crystal, case, functional, remark, result
"silanol-terminated SiO2 (α-cristobalite, (101) face) with 4.9 single ≡Si–OH sites per nm²", "Si atom (in C6H15O6Si; bonded to 3 O, and to O of the surface) of the adsorbed product of the step O-Si(OEt)3* + O3 → O-Si(OEt)2(OCHMe-OOOH)* (earlier: Si(OEt)4 binds at O-H and loses OEt as EtOH), areal coverage of 0.61 per square nanometer", r2SCAN+rVV10, the product may have lower forms, shortest Si-O bond distance 1.62 angstrom; longest Si–O bond length 1.64 angstrom; Si–O bond length to the surface 1.61 angstrom; vertical offset Δz from the highest non-H atom of the pre-adsorption surface 1.2 angstrom
OH-terminated amorphous Al2O3 (7.2 OH nm⁻²), "Si atom (bonded to 4 O) of intact adsorbed Si(OEt)4, areal coverage of 0.45 per square nanometer", r2SCAN+rVV10, "one small patch, and a learned potential made the glass; the surface is metastable, as it has a lower form", shortest Si-O bond distance 1.61 angstrom; longest Si–O bond length 1.67 angstrom; vertical offset Δz from the highest non-H atom of the pre-adsorption surface 0.7 angstrom